Simulation summary

a free-standing (101) film of 8 cation layers cut from non-polar orthorhombic (Pbcn) HfO2, indexed on a 4.9 × 5.7 × 5.2 Å cell, with 2 H2O taken up on each face per 41 Å² cell by PBEsol on r2SCAN+rVV10 geometries (remark: not checked against measurements) => energy with respect to the bulk monoclinic (P21/c) phase and isolated H₂O at 0 K 224.5 meV per cation, relative energy of the parent bulk polymorph, referenced to bulk monoclinic P21/c 133.1 meV per cation